Computed values

Crystal  System  Method  Ionization potential [eV]
SrO (strontium monoxide)  (10-11)-oriented slab, thickness ≈ 15 Å, Se substituted for the outermost O  DFT-HSE06  6.92